Simulation summary

We ran r2SCAN on a magnesium dopant on a tantalum site (Mg_{Ta}) in tetragonal TiTaN2 (I41/amd) (ordered phase of the alloy) and found that its net Bader charge of magnesium is 1.73 e, its Mg magnetic moment is 0 μB, its V_rel is -1.6 Å³ and its shortest magnesium-nitrogen distance is 2.12 angstrom. We ran r2SCAN on an extra Mg atom in hydrogenated amorphous silicon carbonitride (SiCN:H) with 21% H (charge 0, mean over cells) (remark: the glass is a bond-switching model) and found that its Bader atomic charge of Mg at the TS of the hop is 1.70 e, its saddle-point net spin moment for migration is 0.0 μB, its Mg nearest-neighbor distance at the top of the migration barrier is 1.92 angstrom and its strain energy of the amorphous host at the migration saddle point is 3.54 eV.